Calculated properties

With RPBE on r²SCAN geometries, we obtain for the recoil ejection of SiF from the surface of hydrogen-terminated silicon (110) surface (one H per topmost atom) after replacing 0.8 hydrogen atoms per square nanometer with fluorine (T = 0 K, supercell area 1.25 nm², outward normal recoil of the whole SiF species, with its Si atom 1.31 Å deeper than the topmost atom and 3 Si–Si bonds to the surface) (remark: the same calculation in r2SCAN missed its lab check on differences between elements' cohesive energies) a single-point removal energy of neutral SiF with no geometry optimization of 5.82 eV.

Calculations on the Zr–F complex (Zr$_{In}$–F$_{i}$) in bixbyite In$_2$O$_3$ in Ia$\bar{3}$ (charge +1, spin 1/2, on the In site with 6 O at a mean 2.19 Å, about C1 symmetry, nucleus: Zr with 6 O at 2.08 to 2.19 Å and 1 F at 2.09 Å, part of the defect, 2.14 Å from the atom with the most spin) with HSE06 (remark: a lower, rearranged state exists; the isotropic part lacks core polarization) yield a Zr-91 spin-dipolar hyperfine constant A$_{dip}$ (A∥ = A$_{iso}$ + 2A_dip) of -0.41 MHz.

Calculations on a lone Fe ad-atom on Ir(100) with transition-state theory on RPBE with r²SCAN+rVV10's prefactor (remark: the same calculation in r2SCAN+rVV10 missed its lab check on barriers; the prefactor is assumed, and may be tenfold off) yield an exchange rate per path with a surface atom at 25 °C of 1.8e-09 s⁻¹, an exchange rate per path with a surface atom at 100 °C of 3.6e-05 s⁻¹, an exchange rate per path with a surface atom at 250 °C of 2.9 s⁻¹ and an exchange rate per path with a surface atom at 400 °C of 1500 s⁻¹.

With HSE06, we obtain for an added F atom (bonded to 1 Ge at 1.82 Å and 1 Hf at 2.43 Å with an angle of 156°; 0.7 Å into the amorphous HfO2 from the interface) at a Ge dangling bond (backed by three Ge) with added F (charge 0; at the interface) in a stack of HfO$_2$-covered Ge(001) (remark: one small model of the interface) a q_F (IAO, ground state) of -0.50 e.

Calculations on hydrogen interstitial defect in a-In-Ga-O, In/Ga = 1/2 (independent structural model 2 with 180 atoms) with DD-PBE0 + transition-state theory with r²SCAN prefactors (remark: a learned potential made the glass; the activation energy is too high, to judge by measurements) yield an Arrhenius activation energy of the defect diffusivity (q = +1, 100–400 °C) of 1.09 eV and a lg(D$_0$ / cm² s⁻¹), charge state +1, Arrhenius fit over 100–400 °C of -1.9.

With HSE06, we obtain for a Si vacancy near the Si$_3$N$_4$/Si(001) interface (site with 4 bonded Si neighbours, 5.4 Å into Si from interface 1) (remark: one site in one model) a net spin moment, q = +1 of 1 Bohr magnetons, a nearest Si–Si spacing across the vacancy for q = +1 of 2.75 Å and a Hirshfeld spin moment of the Si atom carrying the most spin, charge state +1 of 0.25 Bohr magnetons.

Calculations on AlH(CH$_3$)$_2$ adsorbed on Al-terminated Al$_3$Ti(110) precovered with 10.0 Cl per nm² (simulation cell of 1.4 nm² in the surface plane) with rev-vdW-DF2 (remark: the surface itself rearranges; an adsorbed state may be short-lived; the layer has a lower arrangement that the search missed; may include a further rebuilding of the surface) yield a closest H(ads)–Al(surf) contact of 1.70 Å, an Al–C bond length in the adsorbate of 1.96 Å and an Al–H bond length in the adsorbate of 1.71 Å.

With HSE06, we obtain for the C–Si complex (C$_{O}$–Si$_{Zr}$) in monoclinic ZrO$_2$ in P2$_1$/c (charge -1, spin 1/2, on the O site with 4 Zr at a mean 2.21 Å, about C1 symmetry, nucleus: O with 3 Zr at 2.07 to 2.13 Å, 2.58 Å from the atom with the most spin) (remark: this charge is never the stable one) a Fermi contact hyperfine coupling a$_{iso}$ of ¹⁷O of -27.2 MHz, an axial component of the ¹⁷O hyperfine tensor, (A∥ − A$_{iso}$)/2 of -11.5 MHz, a ¹⁷O quadrupole coupling constant of 1.51 MHz, a η$_{EFG}$ of 0.54, an atomic spin population (Voronoi partitioning) of 0.072 electrons and a s-orbital spin population in the atom's PAW sphere of 0.003 electrons.

Calculations on Be substituting for Al (Be$_{Al}$) in Al$_3$Sc in Pm$\bar{3}$m with PBEsol on r²SCAN geometries (remark: not checked against measurements) yield a dissolution energy of Be with elemental bulk Be and Al as reference states of 0.71 eV.

With r2SCAN, we obtain for GeTe in R3m (polar rhombohedral structure, in shear on (10-11) along [-12-10], other stresses relaxed) a minimum eigenvalue of the acoustic tensor at 5.2% shear strain of 3.1 GPa.

Calculations on the La–vacancy complex (La$_{Al}$–V$_{O}$) in alpha-Al$_2$O$_3$ (charge +1, spin 1/2, about C1 symmetry, nucleus: Al with 5 O at 1.74 to 1.98 Å, 3.86 Å from the atom with the most spin) with DD-PBE0 on HSE06 geometries yield a ²⁷Al C$_Q$ of 6.55 MHz and an atomic spin population (Voronoi partitioning) of 0.065 electrons.

Calculations on oxygen vacancy near the a-HfO$_2$/a-SiO$_2$ interface (5.6 Å into the amorphous HfO2 from interface 2, total charge +1, reaction: H in the O vacancy → the vacancy + H on a nearby anion) with HISS (remark: one path at one site in one model; not checked against measurements) yield a forward activation energy of 3.41 eV.

With r²SCAN on HSE06 geometries, we obtain for C on O's site next to La on Hf's site in monoclinic HfO2 in P21/c (charge +2, spin 1/2, on the O site with 3 Hf at a mean 2.08 Å, about C1 symmetry, nucleus: La with 7 O at 2.23 to 2.90 Å, part of the defect, 3.22 Å from the atom with the most spin) an atomic spin population (Voronoi partitioning) of 0.012 electrons.

Calculations on an extra F atom in amorphous W36Si14N50 (in one cell, at the most stable site, with nearby atoms Si 1.62, Si 2.47, N 2.53 Å away, without zero-point energy) with RPBE on rescaled r²SCAN geometries (remark: not checked against measurements; the glass itself settled at a site, which makes this unsure; a most stable site has a host atom moved to another place, and a lower one may have been missed; a learned potential made the glass) yield a solution energy per atom at the most stable site relative to F$_2$ gas of -3.94 eV.

Calculations on the C–Ta complex (C$_{O}$–Ta$_{Hf}$) in ordered Hf$_{0.5}$Zr$_{0.5}$O$_2$ in Pc (ordered alloy, ground-state structure in each charge state) with HSE06 (remark: its two charges lie on unlike sites or axes; not checked against measurements) yield a (+3/-1) charge transition level above the VBM at -1.5% hydrostatic volume change of 2.856 eV, a (+3/-1) charge transition level above the VBM at +1.5% hydrostatic volume change of 2.874 eV, a (+3/-1) charge transition level above the VBM at -2% biaxial strain in the (001) plane of 2.829 eV, a (+3/-1) charge transition level above the VBM at +2% biaxial strain in the (001) plane of 2.906 eV, a Fermi level above E$_V$ at which the stable charge state changes between +3 and -1, at -1% strain under uniaxial stress along [100] of 2.847 eV and a Fermi level above E$_V$ at which the stable charge state changes between +3 and -1, at +1% strain under uniaxial stress along [100] of 2.877 eV.

With collision theory for hard spheres 5 Å across, we obtain for the gas-phase oxidative-addition pathway from RuH$_2$(PF$_3$)$_3$ + HI to RuH$_3$I(PF$_3$)$_3$ (remark: not checked against measurements; no saddle was found, and the real rate may be far lower; the pair may lose H2 instead; one step's saddle wasn't found in DFT; may be far slower at low pressure) a decadic logarithm of an upper limit on the reaction rate constant in cm³ per molecule per second at 100 °C in the high-pressure limit of -9.6, a decadic logarithm of an upper limit on the reaction rate constant in cm³ per molecule per second at 200 °C in the high-pressure limit of -9.6, a decadic logarithm of an upper limit on the reaction rate constant in cm³ per molecule per second at 300 °C in the high-pressure limit of -9.6 and a decadic logarithm of an upper limit on the reaction rate constant in cm³ per molecule per second at 400 °C in the high-pressure limit of -9.5.

Calculations on Ge on Ga's site with added H near the interface of Al2O3 on cation-terminated In0.5Ga0.5As(001) (3.6 Å from interface 1 into the In$_{0.5}$Ga$_{0.5}$As, whose upper (001) face is cation-terminated and abuts Al$_2$O$_3$) with r2SCAN (remark: one site in one model; the passivant doesn't stay bonded at the defect; this method missed its lab check) yield an arsenic-hydrogen bond length, charge state +2 of 1.510 Å, a harmonic As-H bond-stretching frequency, q = +2 of 2195 cm-1, an anharmonically corrected As-H stretching frequency, q = +2 of 2113 cm-1, a harmonic As-D stretch wavenumber at charge state +2 of 1563 cm-1 and an anharmonic As-D stretching frequency, charge state +2 of 1522 cm-1.

Calculations on the reaction of HF with SiH$_2$(GeH$_3$)–OH (model compound for SiGe) that cleaves the Si–O linkage in aqueous solution (with 3 extra explicit water molecules and 1 M etchant, via an associative route) with DLPNO-CCSD(T)/CBS//B3LYP-D4 plus ωB97M-V/SMD solvation (remark: this method missed its lab check; in ωB97M-V/SMD it lies below a neighboring minimum, so is no barrier from that side) yield a Gibbs energy change at 25 °C on going from the separated reactants to transition state 1 (Si-F formation accompanied by 2 H transfers) of 69.9 kJ/mol and a Gibbs free energy change from the isolated reactants to the second transition state (involving 2 H transfers) at 25 °C of 64.9 kJ/mol.

With r²SCAN with HSE06 band edges, we obtain for Sr substituting for Zn (Sr$_{Zn}$) in ordered Mg$_{0.25}$Zn$_{0.75}$Se in P$\bar{4}$3m (ordered alloy, chemical potentials referenced to the elemental phases) (remark: not converged with the cell's size; not checked against measurements) a defect formation energy at mid-gap of -1.48 eV and a thermodynamically stable charge state at E$_F$ = E$_{VBM}$ + E$_g$/2 of 0.00 e.

With TASK on r²SCAN+rVV10 geometries, we obtain for HfS2 (P-3m1) with N on 1.04% of the S sites (3.1×10²⁰ cm⁻³) (bulk layered crystal, periodic array of neutral dopants, at the undoped r2SCAN+rVV10 lattice, no spin-orbit coupling) (remark: not checked against measurements) a valence-band shift ΔE$_v$ relative to the undoped crystal, aligned at the host cores of 0.014 eV, a retained spectral weight at the valence band maximum (VBM) of 96 %, a N-projected weight of the valence-band edge of 0.2 %, a doping-induced conduction band edge shift (aligned at the host cores) of 0.026 eV, a spectral weight P$_{Km}$(k) of the conduction band edge state of 93 % and a percentage contribution of nitrogen to the conduction band minimum (CBM) of 0.0 %.

Calculations on Me2NH/GaP(110) (clean surface) (adsorbed without dissociation, 0.80/nm²) with RPBE-D3//r²SCAN+rVV10 (remark: the same calculation in r2SCAN+rVV10 missed its lab check) yield an E$_{ad}$ (negative values indicate attraction to the surface) of -1.35 eV.

With transition-state theory on RPBE, we obtain for a lone Ga ad-atom on Fe(100) (remark: the same calculation in r2SCAN+rVV10 missed its lab check on barriers; the prefactor is assumed, and may be tenfold off) an exchange rate per path with a surface atom at 25 °C of 33 s⁻¹, an exchange rate per path with a surface atom at 100 °C of 5700 s⁻¹, an exchange rate per path with a surface atom at 250 °C of 2e+06 s⁻¹ and an exchange rate per path with a surface atom at 400 °C of 5.2e+07 s⁻¹.

Calculations on an O atom (bonded to 4 In; 2.83 Å from the defect) at an O vacancy (charge 0; the missing O was bonded to 3 In and 1 Zn; nearest metals In at 1.9 Å, In at 2.2 Å, Zn at 2.5 Å, In at 2.6 Å and Ga at 3.2 Å) in amorphous multicomponent oxide with In, Ga and Zn cations in a mole ratio of 4:1:1 with r2SCAN (remark: such values missed their lab check; a learned potential made the glass) yield an oxygen-17 quadrupolar coupling C_Q of 2.78 MHz and a quadrupolar asymmetry of 0.88.

Calculations on a recoiling Sb atom in AlSb in F-43m (bonded to 4 Al, 144-atom cell at 0 K, kicked along [0.17 -1 0.01], 48° from pointing at a bonded neighbour, on a line that passes 1.8 Å from the Al atom 4.8 Å ahead) with r²SCAN molecular dynamics (remark: not checked against measurements) yield a stored energy E$_{stored}$ of the relaxed displacement damage from a primary knock-on atom of 14.3 eV of 7.14 eV.